Formula & Symmetry & System & Functional & Remark & Equilibrium activation energy of diffusion by Zr vacancies, from its most stable site (Zr-rich) [eV] & Equilibrium activation energy of diffusion by N vacancies, from its most stable site (Zr-rich) [eV] & Equilibrium activation energy of diffusion by Zr vacancies, from its most stable site (N-rich) [eV] & Equilibrium activation energy of diffusion by N vacancies, from its most stable site (N-rich) [eV] \\
\hline
cubic zirconium mononitride & No. 225 & Bi in solid solution, chemical-potential range limited by precipitation of the pure elements or by vacancies forming spontaneously, without other compounds as competing phases & r²SCAN & this method missed its lab check & 6.15 & 3.50 & 3.93 & 10.15 \\